First-principles data

an adatom of In on free-standing monolayer h-BN; rev-vdW-DF2 (remark: the conduction band edge is a weakly bound state; such values missed their lab check); donor level (0/+) below E<sub>c</sub> 2.61 eV
one N atom replacing one O atom in amorphous Ga-Zn oxide (Ga:Zn atomic ratio 1:1), oxygen position formerly bound to one gallium (1.79 Å) and two zinc atoms (1.90, 1.95 Å); DD-PBE0 (remark: a learned potential made the glass; not checked against measurements, and a related check on crystals missed; a single hole may be bound too weakly; one site in one model); acceptor level (-/0) below E<sub>c</sub> 1.49 eV; acceptor level (-/0) above E<sub>v</sub> 2.62 eV
O vacancy in amorphous In–Ga–Zn–O with a cation ratio In:Ga:Zn of 5:1:6, 162-atom model no. 2; HSE06 (relaxed in HSE06) (remark: a learned potential made the glass; not checked against measurements; the RPA puts such levels lower in energy; corrected for the glass's own relaxation); energy separation E<sub>C</sub> − E<sub>T</sub> for the +2/0 transition between the lowest-energy sites of the two charge states -0.31 eV
Cl occupying the oxygen site in a-InGaZnO<sub>4</sub>, O site originally coordinated by Zn (1.91 Å) and three In (2.16, 2.16 and 2.29 Å); HSE06 (relaxed in HSE06) (remark: a learned potential made the glass; not checked against measurements; one site in one model); transition level (-/+) below E<sub>c</sub> -0.85 eV
an O vacancy in amorphous Ga-Zn oxide (Ga:Zn = 2:1), 168-atom sample no. 4; HSE06 (relaxed in HSE06) (remark: a learned potential made the glass; not checked against measurements; the RPA puts such levels lower in energy); energy separation E<sub>C</sub> − E<sub>T</sub> for the +2/0 transition between the lowest-energy sites of the two charge states 0.39 eV
nitrogen substituting for oxygen in amorphous indium gallium zinc oxide (In:Ga:Zn = 1:2:1), on the O site with neighbors Ga (1.84 Å), Ga (1.93 Å), In (2.10 Å) and Zn (2.30 Å) in the pristine host; HISS (remark: a learned potential made the glass; not checked against measurements, and a related check on crystals missed; a single hole may be bound too weakly; one site in one model); donor level (0/+) below E<sub>c</sub> 0.88 eV; acceptor level (-/0) below E<sub>c</sub> 2.02 eV; donor level (0/+) above E<sub>v</sub> 2.70 eV; acceptor level (-/0) above E<sub>v</sub> 1.56 eV
one N atom replacing one O atom in amorphous In-Zn oxide (In:Zn atomic ratio 1:2), O site, d(O–Zn) = 1.95, 1.98 Å and d(O–In) = 2.17, 2.28 Å in the pristine structure; DD-PBE0 (remark: a learned potential made the glass; not checked against measurements, and a related check on crystals missed; one site in one model); transition level (-/+) below E<sub>c</sub> 0.67 eV; transition level (-/+) above E<sub>v</sub> 2.04 eV
one N atom replacing one O atom in amorphous In-Zn oxide (In:Zn atomic ratio 5:1), O site originally coordinated by Zn (2.07 Å) and three In (2.16, 2.19 and 2.33 Å); HISS (remark: a learned potential made the glass; not checked against measurements, and a related check on crystals missed; a single hole may be bound too weakly; one site in one model; includes a lasting rearrangement of the glass); donor level (0/+) below E<sub>c</sub> 0.53 eV; donor level (0/+) above E<sub>v</sub> 2.28 eV
interstitial O in amorphous In-Ga-Zn oxide (In:Ga:Zn = 2:3:1), at a site where it rests at charge 0 as a peroxide ion, with O bonded to Ga at 1.93 Å, In at 2.18 Å, In at 2.41 Å, and O bonded to Ga at 2.04 Å, Ga at 2.25 Å; DFT-HSE06 (remark: a learned potential made the glass; not checked against measurements, and a related check on crystals missed; the RPA puts such levels lower in energy; one site in one model); transition level (2-/0) below E<sub>c</sub> 1.20 eV
one F atom replacing one O atom in amorphous In-Ga oxide (In:Ga atomic ratio 1:2), O site, d(O–Ga) = 1.89, 2.10 Å and d(O–In) = 2.21, 2.24 Å in the pristine structure; HISS (remark: a learned potential made the glass; not checked against measurements; one site in one model; includes a lasting rearrangement of the glass); transition level (-/+) below E<sub>c</sub> -0.38 eV
oxygen vacancy in amorphous mixed In–Ga oxide, metal ratio In:Ga = 3:1, mean over samples; DD-PBE0 (remark: a learned potential made the glass; not checked against measurements; some of its traps are shallow in r2SCAN, and may ionise in a larger cell); energy separation E<sub>C</sub> − E<sub>T</sub> for the +2/0 transition between the lowest-energy sites of the two charge states -0.19 eV
single O<sub>2</sub> molecule in an interstitial position in amorphous 2:1 In-Ga oxide, at a void-edge site hosting molecular O<sub>2</sub> (S = 1) at q = 0, one O coordinated to In at 2.62 Å and the other to no metal; HSE06 (relaxed in HSE06) (remark: a learned potential made the glass; not checked against measurements, and a related check on crystals missed; one site in one model; the glass itself moved as HSE06 relaxed it); transition level (2-/0) below E<sub>c</sub> 0.79 eV; acceptor level (-/0) below E<sub>c</sub> 0.76 eV; double acceptor level (2-/-) below E<sub>c</sub> 0.81 eV
amorphous indium gallium zinc oxide (In:Ga:Zn = 1:3:6 in atomic ratio) with interstitial hydrogen, mean over samples; DFT-r2SCAN (remark: a learned potential made the glass; not checked against measurements; the RPA puts such levels lower in energy; some of its traps are shallow in r2SCAN, and may ionise in a larger cell); energy separation E<sub>C</sub> − E<sub>T</sub> for the +1/-1 transition between the lowest-energy sites of the two charge states -0.57 eV
nitrogen substituting for oxygen in amorphous indium gallium zinc oxide (In:Ga:Zn = 3:2:1), oxygen position formerly bound to one gallium (1.84 Å) and two indium atoms (2.08, 2.11 Å); HSE06 (relaxed in HSE06) (remark: a learned potential made the glass; not checked against measurements, and a related check on crystals missed; the RPA puts such levels lower in energy; one site in one model); transition level (-/+) below E<sub>c</sub> 0.40 eV
single O<sub>2</sub> molecule in an interstitial position in amorphous 1:3 In-Zn oxide, at a void-edge site hosting molecular O<sub>2</sub> (S = 1) at q = 0, one O coordinated to Zn at 2.27 Å and the other to no metal; DFT-r2SCAN (remark: a learned potential made the glass; not checked against measurements, and a related check on crystals missed; one site in one model; includes a lasting rearrangement of the glass); transition level (2-/0) below E<sub>c</sub> 0.30 eV; double acceptor level (2-/-) below E<sub>c</sub> 0.02 eV
N on O's site in amorphous In-Ga-Zn oxide (In:Ga:Zn = 2:1:1), mean over 3 sites with 2 In + 2 Zn around the replaced O; DFT-HSE06 (remark: a learned potential made the glass; not checked against measurements, and a related check on crystals missed; a single hole may be bound too weakly); acceptor level (-/0) below E<sub>c</sub> 0.93 eV; acceptor level (-/0) above E<sub>v</sub> 1.41 eV
N on O's site in amorphous In-Ga-Zn oxide (In:Ga:Zn = 3:1:2), at an O site originally bonded to In at 2.03 Å, In at 2.05 Å, In at 2.08 Å; DD-PBE0 (remark: a learned potential made the glass; not checked against measurements, and a related check on crystals missed; a single hole may be bound too weakly; one site in one model); donor level (0/+) below E<sub>c</sub> 2.01 eV; acceptor level (-/0) below E<sub>c</sub> 0.46 eV; donor level (0/+) above E<sub>v</sub> 0.99 eV; acceptor level (-/0) above E<sub>v</sub> 2.54 eV
amorphous indium gallium zinc oxide (In:Ga:Zn = 1:1:2 in atomic ratio) with interstitial oxygen, local structure when q = 0: peroxide unit, one O bound to Ga/Ga at 1.89/1.97 Å, the other to Zn/In at 2.10/2.14 Å; DFT-r2SCAN (remark: a learned potential made the glass; not checked against measurements, and a related check on crystals missed; a single hole may be bound too weakly; one site in one model); acceptor level (-/0) below E<sub>c</sub> 0.73 eV; acceptor level (-/0) above E<sub>v</sub> 0.67 eV
nitrogen substituting for oxygen in amorphous indium gallium zinc oxide (In:Ga:Zn = 5:1:3), O site originally coordinated by Zn (2.10 Å) and three In (2.10, 2.12 and 2.33 Å); DFT-HSE06 (remark: a learned potential made the glass; not checked against measurements, and a related check on crystals missed; a single hole may be bound too weakly; one site in one model); donor level (0/+) below E<sub>c</sub> 0.93 eV; acceptor level (-/0) below E<sub>c</sub> 0.98 eV; donor level (0/+) above E<sub>v</sub> 1.33 eV; acceptor level (-/0) above E<sub>v</sub> 1.28 eV
O vacancy in amorphous In–Ga–Zn–O with a cation ratio In:Ga:Zn of 1:4:1, 174-atom model no. 2; HSE06 (relaxed in HSE06) (remark: a learned potential made the glass; not checked against measurements; the RPA puts such levels lower in energy); energy separation E<sub>C</sub> − E<sub>T</sub> for the +2/0 transition between the lowest-energy sites of the two charge states 0.14 eV
interstitial H in non-crystalline In-Ga oxide of metal ratio In:Ga = 1:5, 180-atom model no. 6; DFT-HSE06 (remark: a learned potential made the glass; not checked against measurements; the RPA puts such levels lower in energy); E<sub>c</sub> − E(+1/-1) between the ground-state sites of the two charge states (q = -1: hydride only) -0.69 eV; energy separation E<sub>C</sub> − E<sub>T</sub> for the +1/-1 transition between the lowest-energy sites of the two charge states -0.41 eV
one N atom replacing one O atom in amorphous In-Zn oxide (In:Zn atomic ratio 2:1), O site, d(O–Zn) = 1.94, 2.03 Å and d(O–In) = 2.19, 2.20 Å in the pristine structure; DFT-HSE06 (remark: a learned potential made the glass; not checked against measurements, and a related check on crystals missed; the RPA puts such levels lower in energy; one site in one model); transition level (-/+) below E<sub>c</sub> 0.48 eV
interstitial H in amorphous Ga-Zn oxide (Ga:Zn = 1:2), mean over sites; DFT-HSE06 (remark: a learned potential made the glass; not checked against measurements; the RPA puts such levels lower in energy; some of its traps are shallow in r2SCAN, and may ionise in a larger cell); transition level (-/+) below E<sub>c</sub> -0.35 eV; E<sub>c</sub> − E(+1/-1), both charge states taken after any downhill hop -0.34 eV
nitrogen substituting for oxygen in amorphous indium gallium zinc oxide (In:Ga:Zn = 10:1:1), O site originally coordinated by three In atoms at 2.01, 2.12 and 2.14 Å; HISS (remark: a learned potential made the glass; not checked against measurements, and a related check on crystals missed; one site in one model); transition level (-/+) below E<sub>c</sub> 0.84 eV; transition level (-/+) above E<sub>v</sub> 2.13 eV
interstitial O in non-crystalline Ga-Zn oxide of metal ratio Ga:Zn = 1:5, site that forms a peroxide in charge state 0, with one O bonded to Zn at 1.93 and 1.95 Å and the other to Zn at 1.95 Å and Ga at 1.98 Å; HISS (remark: a learned potential made the glass; not checked against measurements, and a related check on crystals missed; a single hole may be bound too weakly; one site in one model); acceptor level (-/0) below E<sub>c</sub> 0.75 eV; double acceptor level (2-/-) below E<sub>c</sub> 2.22 eV; acceptor level (-/0) above E<sub>v</sub> 2.64 eV; double acceptor level (2-/-) above E<sub>v</sub> 1.16 eV
nitrogen substituting for oxygen in amorphous indium gallium zinc oxide (In:Ga:Zn = 3:1:1), O site originally coordinated by Ga (1.87 Å) and three In (2.18, 2.25 and 2.30 Å); HSE06 (relaxed in HSE06) (remark: a learned potential made the glass; not checked against measurements, and a related check on crystals missed; one site in one model); donor level (0/+) below E<sub>c</sub> 0.95 eV; acceptor level (-/0) below E<sub>c</sub> 1.09 eV; transition level (-/+) above E<sub>v</sub> 1.31 eV; donor level (0/+) above E<sub>v</sub> 1.38 eV; acceptor level (-/0) above E<sub>v</sub> 1.24 eV
one N atom replacing one O atom in amorphous Ga-Zn oxide (Ga:Zn atomic ratio 5:1), at an O site with original bond lengths of 1.84 and 1.86 Å (Ga–O) and 2.03 Å (Zn–O); HSE06 (relaxed in HSE06) (remark: a learned potential made the glass; not checked against measurements, and a related check on crystals missed; the RPA puts such levels lower in energy; one site in one model); transition level (-/+) below E<sub>c</sub> 1.74 eV
interstitial O in amorphous In2O3, at a site where it rests at charge 0 as a peroxide ion, with O bonded to In at 2.13 Å, In at 2.32 Å, and O bonded to In at 2.18 Å, In at 2.20 Å, In at 2.47 Å; HSE06 (relaxed in HSE06) (remark: a learned potential made the glass; not checked against measurements, and a related check on crystals missed; the RPA puts such levels lower in energy; one site in one model); transition level (2-/0) below E<sub>c</sub> 1.00 eV
Cl on O's site in amorphous In-Zn oxide (In:Zn = 1:5), at an O site originally bonded to Zn at 1.96 Å, Zn at 1.98 Å, Zn at 2.00 Å, In at 2.23 Å; HISS (remark: a learned potential made the glass; not checked against measurements; one site in one model; includes a lasting rearrangement of the glass); transition level (-/+) below E<sub>c</sub> -1.39 eV
single O<sub>2</sub> molecule in an interstitial position in amorphous 1:1 In-Zn oxide, site: beside a void, form at q = 0: triplet O<sub>2</sub>, metal bonds: none on either O; DFT-r2SCAN (remark: a learned potential made the glass; not checked against measurements, and a related check on crystals missed; one site in one model; in a larger cell the conduction band may take its electrons); transition level (2-/0) below E<sub>c</sub> 0.07 eV; double acceptor level (2-/-) below E<sub>c</sub> -0.12 eV